With DFT-PBE, we obtain for a (112̄0)-oriented ordered Sn₀.₅Si₀.₅C surface in No. 160 (10.0 Å thick film) an electron affinity χ of 4.58 eV.